Calculated properties

With DD-PBE0 on HSE06 geometries, we obtain for Rh incorporated on the In sublattice in bixbyite In2O3 (charge +2, spin 1, on the In site with 6 O at a mean 2.18 Å, about Ci symmetry, nucleus: Rh with 6 O at 1.87 to 2.03 Å, part of the defect and with the most spin) a Voronoi spin population of the atom of 1.185 electrons. With HSE06 hybrid DFT, we obtain for Y incorporated on the Zr sublattice complexed with Sc incorporated on the Hf sublattice in ZrHfO4 (space group Pc) (polar orthorhombic phase, Hf and Zr in alternate (001) planes, charge -1, spin 1/2, about C1 symmetry, nucleus: Sc with 7 O at 2.11 to 2.33 Å, part of the defect, 2.12 Å from the atom with the most spin) (remark: transition-metal guests' couplings missed their lab check; this charge is never the stable one) a scandium-45 isotropic hyperfine constant of -15.3 MHz and a (A∥ − a_iso)/2 for the ⁴⁵Sc nucleus of 0.24 MHz. Calculations on the gas-phase DEA channel yielding tBu⁻ and VCl3 from V(tBu)Cl3 with PBE0-D3(BJ)//ωB97X-D3(BJ) (remark: not checked against measurements) yield a 0 K thermochemical limit for the reaction of 1.80 eV. Calculations on the breaking of the Si-O bond in a cluster model of SiO2, Si(OH)3-OSiH3, by H3PO4 with H3O⁺ participation in the aqueous phase (associative route in 1 M pre-associated etchant with 3 extra explicit solvent waters, an alternative to the lowest-lying route located) with PBE0-D3(BJ)/SMD//B3LYP-D4 (remark: this method missed its lab check) yield a Gibbs free energy barrier at 25 °C (largest rise from the reactants or any preceding minimum) of 78.3 kJ/mol. With rev-vdW-DF2, we obtain for SiCl4 on Si-terminated tetragonal WSi2(112) in the presence of preadsorbed fluorine (14.5 × 10¹⁴ atoms/cm²) (supercell area of 1.24 nm²) (remark: the surface itself rearranges; the layer rearranges into a lower form than its reference; the layer has a lower arrangement that the search missed; may include a further rebuilding of the surface) a d_max(Cl-Si) within the adsorbate of 2.04 angstrom. With r2SCAN meta-GGA, we obtain for the Sn–vacancy pair in cubic C (space group Fd-3m) (total magnetic moment 1 μB for q = +1 and 2 μB for q = 0) a ΔQ (+1/0) of 0.11 amu^½ Å and a ΔR_max between charge states +1 and 0 of 0.01 angstrom. Calculations on Ru(CH3)Cp(CO)2 adsorbed on Ru(0001) precovered with 10.1 H per nm² (supercell area of 1.59 nm²) with rev-vdW-DF2 (remark: the search may have missed a lower arrangement of the layer) yield a shortest ruthenium-ruthenium bond from adsorbate to surface of 2.82 angstrom, a shortest adsorbate-to-substrate C–Ru bond distance of 2.11 angstrom, a shortest adsorbate-to-substrate O–Ru bond distance of 2.15 angstrom, a d_max(Ru-C) within the adsorbate of 2.36 angstrom, a length of the longest C-C bond within the adsorbed species of 1.45 angstrom and a d_max(C-O) within the adsorbate of 1.26 angstrom. With GGA-PBEsol, we obtain for the band of the umbrella of CH3 bonded to C (mixed with the antisymmetric deformation of CH3 bonded to C; the higher in wavenumber of 2 such; one mode per cell) at the reacting site after the step ZnEt2 → ZnEt* + Et* on clean (110) surface of molybdenum (1.1 nm² surface cell) (remark: not checked against measurements; the product may have lower forms) an infrared intensity per cell for polarization perpendicular to the surface of 1.9 km/mol. Calculations on an F atom (bonded to 2 Zr of the surface) of reacted hexafluorobutadiene (split into C4F4 (on O and Zr) and 2 × F (on Zr)) on bare (-111) surface of monoclinic ZrO2 (θ = 0.75 nm⁻²) with PBEsol ΔSCF on r²SCAN+rVV10 geometries (remark: not checked against measurements; other products may be lower) yield a shift in F 1s binding energy relative to F–C in gaseous C4F6 at 1.35 Å bond length of -4.64 eV. Calculations on conversion of the ring species cyclo[C(CH2CH2)CHCHCHCH]* to cyclo[C(CHCH2)CHCHCHCH]* with release of H* onto Al/Ru-terminated RuAl(110) with harmonic transition-state theory on r²SCAN+rVV10//rev-vdW-DF2 (remark: the same calculation in rev-vdW-DF2 missed its lab check on barriers; the slab's lower magnetic state isn't used) yield a decadic logarithm of the forward rate coefficient in s⁻¹ at 200 °C of 12.2, a decadic logarithm of the forward rate coefficient in s⁻¹ at 300 °C of 12.3, a decadic logarithm of the forward rate coefficient in s⁻¹ at 400 °C of 12.4 and a log10 of the backward rate constant in site⁻¹ s⁻¹ at 300 °C and unit coverages of 4.4. Calculations on interstitial H near the interface of amorphous La2O3 on amorphous SiO2 (4.0 Å into the amorphous La2O3 from interface 1, bonded to 1 La + 1 O at charge +1, bonded to 3 La at charge -1, Fermi level at the VBM of amorphous La2O3, against H2 molecules) with HSE06 hybrid DFT (remark: one site in one model; includes a wider rearrangement of the stack; not checked against measurements) yield a formation energy of the defect with charge q = -1 of 3.37 eV. With r²SCAN ΔSCF on r²SCAN+rVV10 geometries, we obtain for an F atom (in F5Mo; bonded to Mo, and to 2 La of the surface; F-Mo 2.07 Å, F-surface La 2.70 to 2.71 Å) of reacted MoF6 (split into F5MoO (with O from the slab, on La) and F (on La)) on pristine (0001) facet of hexagonal-phase La2O3 (θ = 0.83 nm⁻²) (remark: not checked against measurements; other products may be lower) a F 1s binding-energy shift excluding final-state relaxation, relative to F bound to Mo in gaseous MoF6 of -2.45 eV. With HSE06 hybrid DFT, we obtain for V_Al near the interface of coherently strained Al0.25Ga0.75N on GaN(0001) (Ga-polar (0001) GaN/Al0.25Ga0.75N interface 1, 1.6 Å into the Al0.25Ga0.75N, site with 4 N bonds) (remark: one site in one model; the defect moves or rebonds away from this site; this method missed its lab check; includes rebonding) a ΔQ (+3/0) of 11.6 amu^½ Å. Calculations on the first transition state in the aqueous cleavage of the Si-H bond of SiH(OH)2-H by HF (3 further explicit waters, etchant at 1 mol/L, associative path; at this point: Si-F forms and 2 H transfers) with ωB97M-V/SMD//B3LYP-D4 yield a Si-H WBO (bond to leaving group) of 0.85, an IAO atomic charge at the Si centre of 1.39 e, an intrinsic atomic orbital (IAO) charge of the departing hydrogen of -0.24 e and a forming-bond Si–F Wiberg index of 0.34. Calculations on the reaction O-ZrCl3* + H2O → O-ZrCl2(OH)* + HCl (co-reactant's ligand exchange; following O-H* + ZrCl4 → O-ZrCl3* + HCl; the grafted Zr is bonded to one O and two OH of the surface) on hydroxylated α-Al2O3(0001), with 15.3 bridging OH per nm² (1.37 nm² cell) with HSE06-D3(BJ)//r²SCAN+rVV10 yield a calculated HOMO–LUMO gap of the thin slab before reaction (including surface states) of 5.42 eV, a pre-reaction HOMO level of the slab relative to E_vac of -7.87 eV, an E_LUMO of the slab vs. vacuum (before the step) of -2.45 eV, a calculated electronic gap of the thin slab model with its surface states following the reaction and release of any volatile product of 5.82 eV, an ε_HOMO of the product slab relative to the vacuum level after removal of any volatile product of -7.43 eV and an energy of the slab's lowest unoccupied state relative to the vacuum level after reaction and removal of any gas-phase product of -1.60 eV. Calculations on an O atom (neighbours Ga at 1.85 Å (which has 4 O), Ga at 1.85 Å (4 O), Zn at 2.02 Å (4 O)) in amorphous Ga-Zn oxide (Ga:Zn = 2:1) (defect-free, quenched sample 4) with r²SCAN ΔSCF (remark: not checked against measurements; a learned potential made the glass) yield an oxygen 1s core-level binding energy minus its mean value in the film without defects of -0.02 eV. With LAK on r²SCAN geometries, we obtain for an O atom (bonded to 1 In and 2 Ga; 2.82 Å from the defect) at interstitial H (charge +1; as a hydroxyl; nearest metals Ga at 2.5 Å, Ga at 2.6 Å, Ga at 2.6 Å, Zn at 2.7 Å and In at 2.8 Å) in amorphous InGaZnO_x (In/Ga/Zn molar ratio 2/3/1) (remark: such values missed their lab check; a learned potential made the glass) a ¹⁷O QCC (C_Q) of 5.47 MHz. Calculations on the gas-phase ligand exchange Co(tmeda)Cl2 + SiH2I2 → Co(tmeda)ClI + SiH2ClI (tmeda: tetramethylethylenediamine) with ωB97M-V//ωB97X-D3(BJ) yield a κ_Eckart (highest TS, 100 °C) of 1, a κ_Eckart (highest TS, 200 °C) of 1, a κ_Eckart (highest TS, 300 °C) of 1 and a κ_Eckart (highest TS, 400 °C) of 1. Calculations on an O atom (bonded to 2 Hf at 2.05 to 2.59 Å and 2 Zr at 2.08 to 2.12 Å; 2.8 Å from the defect's centre; 2.9 Å into the orthorhombic Hf0.5Zr0.5O2 from the interface) at an O vacancy (charge 0; 4.5 Å into the orthorhombic Hf0.5Zr0.5O2 from the interface) in a stack of orthorhombic Hf0.5Zr0.5O2(100) on amorphous SiO2 with r²SCAN ΔSCF on HSE06 geometries (remark: atoms' shifts narrowly missed their lab check; one small model of the interface; the alloy is an ordered stand-in) yield a chemical shift of the O 1s line relative to its mean in defect-free orthorhombic Hf0.5Zr0.5O2 of 0.09 eV. Calculations on XeF2 on hydroxylated monoclinic HfO2(001) with 7.6 bridging OH per nm² (intact molecule, surface coverage 0.95 nm^-2) with ωB97M-V//r²SCAN+rVV10 (remark: not checked against measurements; at best metastable, as a reacted form is lower in r2SCAN+rVV10) yield an adsorption energy, negative when adsorption is favourable of -0.83 eV. With ωB97X-D3(BJ), we obtain for the product complex of the gas-phase abstraction MoF5 + SiCl3 → MoF4 + SiCl3F (triplet) a Mo–F separation for the bond that undergoes scission in the reaction of 2.35 angstrom, a Mayer bond order of the reaction's scissile Mo–F bond of 0.14, a Si–F distance (bond formed in the reaction) of 1.62 angstrom and a Mayer bond order of the new Si–F bond made by the reaction of 0.95. Calculations on layered hexagonal AlN co-doped with 8.33 cat% Li and 16.7 cat% Si, held flat (zero external stress, random alloy modelled by one Al36Si8Li4N48 SQS) with r²SCAN+rVV10 yield a mean net Bader charge of Al of 2.53 e, a mean net Bader charge of Si of 3.16 e, a mean net Bader charge of Li of 0.87 e and a mean net Bader charge of N of -2.50 e. Calculations on the reaction Ir(C2H4)2(acac)* → Ir(C2H4)(acac)* + C2H4* on Ir(211) precovered with 5.5 H per nm² (1.82 nm² cell, acac: acetylacetonate) with harmonic transition-state theory on r²SCAN+rVV10//rev-vdW-DF2 (remark: the same calculation in rev-vdW-DF2 missed its lab check on clean surfaces' barriers; DFT didn't follow the whole path; may be too fast, as any rise to the separated fragments isn't counted) yield a decadic logarithm of the forward rate coefficient in s⁻¹ at 200 °C of 11.5, a decadic logarithm of the forward rate coefficient in s⁻¹ at 300 °C of 11.7, a decadic logarithm of the forward rate coefficient in s⁻¹ at 400 °C of 11.9 and a log10 of the reactive uptake coefficient at 300 °C, excluding site blocking by the layer of 0.0. Calculations on the aqueous cleavage of the Si-O bond of Si(OH)F2-OSiH3 (a cluster model of SiO2) by water (1 further explicit water, in pure water, associative path) with r²SCAN-D4/SMD//B3LYP-D4 (remark: this method missed its lab check; the change with temperature is unreliable) yield a per-bond log10 TST rate (rate in s⁻¹) in water alone at T = 80 °C of 3.1 and a per-bond log10 TST rate (rate in s⁻¹) in water alone at T = 160 °C of 3.5. With r²SCAN+rVV10, we obtain for a shorted capacitor of wurtzite Al0.67Sc0.33N (0001) between Ti-ended TiN(111) electrodes (8 cation planes thick, ordered alloy with zigzag chains of the rarer cation, rock-salt TiN strained to fit the film, abrupt single-domain model, polarized from bottom to top, with one N vacancy in the layer of cation plane 5 from the bottom, one per 55 Å², neutral cell, planes counted from the interface that the polarization points away from) (remark: not checked against measurements; the electrode is strained by up to 5.6%) an average Bader charge of the cations in cation plane 1 of 2.14 e, an average Bader charge of the cations in cation plane 2 of 2.23 e, an average Bader charge of the cations in cation plane 3 of 2.23 e, an average Bader charge of the cations in cation plane 4 of 2.12 e, an average Bader charge of the cations in cation plane 5 of 2.07 e and an average Bader charge of the cations in cation plane 6 of 2.22 e. Calculations on a Wulff-shaped particle of α-PbO2-type (Pbcn) GeO2 (with water at a chemical potential of -1.0 eV from a free molecule's energy at 0 K, from bulk and surface energies alone) with PBEsol on r²SCAN+rVV10 geometries (remark: the same calculation in r2SCAN+rVV10 missed its lab check; rough under about 2 nm) yield an equivalent sphere diameter below which it is more stable than the rutile (P42/mnm) phase (at that phase's density) of 1.9 nm. Calculations on MoCl dissociation (MoCl* → Mo* + Cl*) on Mo3Si(110), Si terminated, at an Si precoverage of 5.9 per nm² (supercell area of 1.35 nm²) with optB88-vdW//rev-vdW-DF2 (remark: this method puts whole depositions too far uphill; the surface itself rearranges; the products may have a lower form, or attract) yield a reaction energy E_rxn, non-interacting separate adsorbates of 0.28 eV. With ωB97M-V/SMD//B3LYP-D4, we obtain for Si–Si bond oxidation by H2SO5 in water at a Si(OH)2-Si edge site of the H-capped Si10 cage cluster modeling Si(100) (nonconcerted oxidation, 3 additional explicit H₂O, 1 M preformed etchant complex) (remark: this method missed its lab check) a Gibbs free energy of association of the separated reactants into the reactant complex at 25 °C of 18.3 kJ/mol, a ΔG at 25 °C from the separated reactants to the first transition state (Si–O bond formation with hydrogen transfer) of 75.9 kJ/mol, a ΔG of the adduct intermediate with respect to the separate reactants at 25 °C of 45.3 kJ/mol, a TS2 free energy at 25 °C referenced to infinitely separated reactants (Si-O bond making, Si-Si and O-O bond breaking, 2 H transfers) of 80.0 kJ/mol and a relative Gibbs energy of the post-reaction complex (25 °C, separated reactants as zero) of -505.7 kJ/mol. Calculations on Ti diffusion via vacancies in orthorhombic IrSi (space group Pnma) (substitutional on the Ir site, paired with an Ir vacancy, b < a < c setting) with r2SCAN meta-GGA (remark: not checked against measurements; an upper bound; activation energies built on it missed their lab check) yield a migration energy along [010] of 3.25 eV, an upper bound on Em for in-plane migration in (001) of 3.51 eV, an upper limit on the migration energy for diffusion in all three dimensions of 3.63 eV and a highest transition-state energy among the impurity hops, referenced to the ground-state impurity–vacancy complex of 2.88 eV. Calculations on Si2Cl6/Ge(100)-(2×1) with OH and H on opposite ends of each dimer and every OH on the same side of the row (intact molecule, surface coverage 0.78 nm^-2) with rev-vdW-DF2//r²SCAN+rVV10 (remark: not checked against measurements; partly dissociated, with a bond stretched by over 18%) yield an adsorption energy, negative when adsorption is favourable of -0.77 eV. Calculations on interstitial hydrogen near the HfO2/Si(001) heterointerface (0.6 Å inside a-HfO2, from interface 2, the lower Si(001)/a-HfO2 interface, bonded to 1 O in the +1 charge state and to 1 Si in the -1 state) with r2SCAN meta-GGA (remark: one site in one model; one charge is only metastable; the same calculation in HSE06 missed its lab check) yield a Fermi energy relative to the Si VBM at which charge states +1 and 0 are equally stable of 1.23 eV and a Fermi energy relative to the Si VBM at which charge states 0 and -1 are equally stable of -0.21 eV. With r²SCAN+rVV10, we obtain for the band of the bend of OH bonded to Si (one mode per cell) at the reacting site after the step O-HfCl3* + MeOH → O-HfCl2(OMe)* + HCl (earlier: HfCl4 binds at O-H and loses Cl as HCl) on α-cristobalite SiO2(101) with 4.9 single silanols per nm² (1.6 nm² cell) (remark: not checked against measurements; the product may have lower forms) an infrared intensity per cell for polarization perpendicular to the surface of 0.7 km/mol.